Calculations on a slab model of the monoclinic HfO$_2$ (110) surface (P21/c, free-standing, 8 cation layers) (surface oxygen replaced by fluorine (2 F per O), 2 O exchanged per side per 38 Å²) with r²SCAN+rVV10 (remark: not checked against measurements; the k-mesh can miss a band edge) yield an E$_{vac}$ − E$_{CBM}$(bulk) averaged over both faces of 5.28 eV. Calculations on a free-standing (110) film of 4 cation layers cut from rutile (P42/mnm) TiO2 (2×1 cell, with 2 HCl taken up on each face per 38 Å² cell) with one-shot HSE06 on r²SCAN+rVV10 orbitals and geometries (remark: not checked against measurements; sensitive to the arrangement of H; one-shot gaps come out too wide in this compound; the k-mesh can miss a band edge) yield an E$_{vac}$ − E$_{CBM}$(bulk) averaged over both faces of 4.34 eV. Calculations on a vacuum-separated ZrO$_2$ (110) slab containing 8 cation planes and constructed from the non-centrosymmetric orthorhombic structure (space group Pca2_1) (P ∥ c, 1 × (O → 2 F) per face, 37 Å² cell) with r²SCAN+rVV10 (remark: not checked against measurements; the k-mesh can miss a band edge) yield an E$_{vac}$ − E$_{CBM}$(bulk) averaged over both faces of 3.83 eV. With HSE06 on r²SCAN+rVV10 geometries, we obtain for a free-standing (-101) film of 8 cation layers cut from monoclinic (P21/c) Hf0.5Zr0.5O2 (Hf and Zr in alternate planes, at -3% biaxial strain, bare) (remark: not checked against measurements; the k-mesh can miss a band edge) an E$_{vac}$ − E$_{CBM}$(bulk) averaged over both faces of 2.24 eV. Calculations on a freestanding ZnO thin film with (10$\bar{1}$0) orientation and 6 cation layers derived from the wurtzite structure (P63mc) (2×1 cell, with 1 × (3 O replaced by 2 N) on each face per 34 Å² cell) with r²SCAN+rVV10 (remark: not checked against measurements; the k-mesh can miss a band edge) yield an E$_{vac}$ − E$_{CBM}$(bulk) averaged over both faces of 4.49 eV. With one-shot HSE06 on r²SCAN+rVV10 orbitals and geometries, we obtain for a free-standing (100) film of 7 cation layers cut from body-centred tetragonal (P42/mnm) AlN (pristine surface, indexed using lattice parameters 5.3, 5.3 and 3.1 Å) (remark: not checked against measurements; the k-mesh can miss a band edge) an E$_{vac}$ − E$_{CBM}$(bulk) averaged over both faces of 1.57 eV.